Calculated properties

Task: estimate the LDA result for Co4Ir3Pt (space group P4mm).
Answer: magnetic moment per atom 0.63 Bohr magnetons per atom